DFT results

Crystal; Symmetry; Theory; Real part of the dielectric function at 633 nm; Imaginary relative permittivity (2nk) at 633 nm
MgIr2Sn; P4/mmm, No. 123; DFT-r2SCAN; 0.49; 13
ScPt2Zn3; P6/mmm, No. 191; DFT-r2SCAN; -5.8; 7.7
Sr6P2ON; C2/m, No. 12; r²SCAN+rVV10; 4.4; 0.41
Ni2IrSn4; C2/m, No. 12; DFT-r2SCAN; 2.6; 21
Sr2AuSn; P4/mmm, No. 123; DFT-r2SCAN; -6.9; 9.7
Mg2Au2Zn; P4/mbm, No. 127; DFT-r2SCAN; -24; 8.1
Sr3Mn2MoO9; P-3m1, No. 164; r²SCAN+U; 3.5; 4.6
Pd4Ag3; I4/mmm, No. 139; DFT-r2SCAN; -9.1; 17
Sr2Ir4GeSb3; P-4m2, No. 115; DFT-r2SCAN; -2.9; 11
BaGaBi; P63mc, No. 186; r²SCAN+rVV10; 9.7; 18
Ag3AuZn3; Cmmm, No. 65; DFT-r2SCAN; -20; 12
CaY2S3; Immm, No. 71; DFT-r2SCAN; -3.7; 1.3
Ta4Nb3Mn; P4/mmm, No. 123; DFT-r2SCAN; -4.8; 21
NiAs-type chromium(II) selenide; P63/mmc, No. 194; DFT-r2SCAN; -0.18; 3.8
YCuAl; P-62m, No. 189; DFT-r2SCAN; -0.70; 18
La2Cu2AsO2S; P4mm, No. 99; DFT-r2SCAN; 6.0; 0.85
Mg3WPd12; P4/mmm, No. 123; DFT-r2SCAN; -8.8; 24
Pd7Sb3; C2/m; DFT-r2SCAN; -4.7; 15
TlAg6O8(NO3); Fmm2, No. 42; DFT-r2SCAN; 9.5; 3.8
YSc4Sb5; Immm, No. 71; r²SCAN+rVV10; 7.8; 15
RhPdZnGa; P4mm, No. 99; DFT-r2SCAN; -2.6; 13
YZnSn; P63/mmc; DFT-r2SCAN; 3.1; 28
CaAgZn11; C2/m; DFT-r2SCAN; -17; 25
Ba2AuZn3Al4; P-4m2, No. 115; DFT-r2SCAN; -3.6; 21